LAK on r2SCAN geometries predicts that an In atom (bonded to 5 O; 2.86 Å from the defect) at an O vacancy (charge +2; the missing O was bonded to 1 In and 3 Zn; nearest metals Zn at 2.0 Å, Zn at 2.1 Å, Zn at 2.5 Å, In at 2.8 Å and In at 2.9 Å) in amorphous In-Zn-O with In:Zn = 1:2 (remark: such values missed their lab check, which had only other elements; a learned potential made the glass; includes a lasting rearrangement of the glass; the sign means little, as η is near 1) has a ¹¹⁵In quadrupolar coupling constant C_Q of -160 MHz.